Computed values

As measured, Si (Fd-3m) has a thermal conductivity of 150 W/(m K) (bulk). With PBEsol, we obtain for monoclinic Si in C2/m a lowest q = 0 optical phonon frequency ν_opt (minus sign if imaginary) of 71.92 1/cm, a lattice thermal conductivity at 300 K, averaged over x, y and z of 47.49 W m-1 K-1 and an average lattice thermal conductivity of the isotopically pure crystal at 300 K of 48.92 W m-1 K-1.